Formula & Case & Theory & Remark & Result \\
\hline
non-crystalline In–Ga–Zn oxide with [In]:[Ga]:[Zn] = 2:1:3 & Ga atom (bonded to 4 O; 2.88 Å from the defect) at an O vacancy with one H 2.6 Å away (charge -1; as H on metal; the missing O was bonded to 3 In and 1 Zn; the metals nearest to the vacant site are In at 1.8 Å, Zn at 2.3 Å, In at 2.3 Å, In at 2.6 Å and Zn at 2.8 Å) & LAK on r2SCAN geometries & such values missed their lab check; a learned potential made the glass; it may ionize in a larger cell; metals trap two of the electrons, and in HSE06 such forms are almost never as stable as charge +1 & quadrupole coupling C_Q of ⁷¹Ga -10.0 MHz \\
amorphous InGaO_x (In/Ga = 3/1) & Ga atom (with a share of the trapped electrons; neighbours O at 1.84, 1.94 and 1.95 Å; nearest metal Ga at 2.56 Å; 1.67 Å from the defect) at an O vacancy (charge 0; the missing O was bonded to 2 In and 2 Ga; nearest metals Ga at 1.5 Å, Ga at 1.7 Å, In at 2.5 Å, In at 2.7 Å and In at 3.6 Å) & r2SCAN & such values missed their lab check; a learned potential made the glass & quadrupole coupling C_Q of ⁷¹Ga -18.9 MHz; field-gradient asymmetry η 0.76 \\
amorphous InGaO_x (In/Ga = 1/5) & Ga atom (bonded to 5 O at 1.84 to 2.05 Å), pristine, quenched model 3 & r2SCAN & such values missed their lab check; a learned potential made the glass & quadrupole coupling C_Q of ⁷¹Ga -19.4 MHz; field-gradient asymmetry η 0.88 \\
amorphous In-Ga-Zn oxide (In:Ga:Zn = 1:3:2) & Ga atom (bonded to 4 O; 3.35 Å from the defect) (the higher in coupling of 2 such) at interstitial H (charge -1; as H on metal; nearest metals Ga at 1.8 Å, In at 1.9 Å, Ga at 3.1 Å, Ga at 3.3 Å and Ga at 3.3 Å) & LAK on r2SCAN geometries & such values missed their lab check; a learned potential made the glass; usually not the lowest form at this charge; includes a lasting rearrangement of the glass & quadrupole coupling C_Q of ⁷¹Ga 13.9 MHz \\
amorphous GaZnO_x (Ga/Zn = 2/1) & Ga atom (with a share of the trapped electrons; neighbours O at 1.94, 1.94 and 2.23 Å; H at 1.76 Å; nearest metal Ga at 2.50 Å; 1.74 Å from the defect) at an O vacancy with one H 3.0 Å away (charge -1; as H on metal; the missing O was bonded to 2 Ga and 2 Zn; the metals nearest to the vacant site are Ga at 1.1 Å, Ga at 1.7 Å, Zn at 2.5 Å, Ga at 3.2 Å and Zn at 3.4 Å) & LAK on r2SCAN geometries & such values missed their lab check; a learned potential made the glass; metals trap two of the electrons; includes a lasting rearrangement of the glass; the sign means little, as η is near 1 & quadrupole coupling C_Q of ⁷¹Ga -19.1 MHz; field-gradient asymmetry η 0.83 \\
non-crystalline In–Ga–Zn oxide with [In]:[Ga]:[Zn] = 2:3:1 & Ga atom (bonded to 4 O; 2.71 Å from the defect) at interstitial H (charge -1; as a hydroxyl; nearest metals Ga at 2.3 Å, Ga at 2.3 Å, Ga at 2.7 Å, In at 2.8 Å and In at 2.9 Å) & LAK on r2SCAN geometries & such values missed their lab check; a learned potential made the glass; metals trap two of the electrons, and in HSE06 such forms are almost never as stable as charge +1; the sign means little, as η is near 1 & quadrupole coupling C_Q of ⁷¹Ga 12.4 MHz \\
Ga$_{2}$O$_{3}$ (amorphous) & Ga atom (bonded to 4 O; 3.25 Å from the defect) at interstitial H (charge +1; as a hydroxyl; nearest metals Ga at 2.4 Å, Ga at 2.5 Å, Ga at 3.0 Å, Ga at 3.1 Å and Ga at 3.2 Å) & HSE06 on r2SCAN geometries & such values missed their lab check; a learned potential made the glass & quadrupole coupling C_Q of ⁷¹Ga 11.4 MHz \\
amorphous InGaZnO4 of low density (5.24 g/cm³) & Ga atom (bonded to 4 O; 2.87 Å from the defect) at interstitial H (charge +1; as a hydroxyl; nearest metals Ga at 2.4 Å, In at 2.6 Å, Zn at 2.7 Å, Ga at 2.9 Å and Zn at 3.4 Å) & r2SCAN & such values missed their lab check; a learned potential made the glass & quadrupole coupling C_Q of ⁷¹Ga -18.5 MHz; field-gradient asymmetry η 0.44 \\